DFT results

| Compound | System | Functional | Remark | min. principal electrode strain for lattice matching to the film (tensile > 0) [%] | Upper principal value of the electrode's lattice-mismatch strain when fitted to the film (positive if stretched) [%] |
|---|---|---|---|---|---|
| a shorted capacitor of tetragonal (P4mm) PbZr0.5Ti0.5O3 (001) between NbO2-ended SrNbO3(001) electrodes | 17 cation planes thick, ending in PbO, ordered alloy, cubic perovskite SrNbO3 strained to fit the film, abrupt single-domain model | r2SCAN+rVV10 | not checked against measurements | -0.9 | -0.9 |
| short-circuited Mo(110)/Pca2_1-Hf0.5Zr0.5O2(001)/Mo(110) heterostructure | 4 cation layers thick, ordered alloy, bcc Mo strained to match the film, abrupt interfaces, single domain, polarization referenced to cubic fluorite | r2SCAN+rVV10 | not checked against measurements | 0.7 | 2.6 |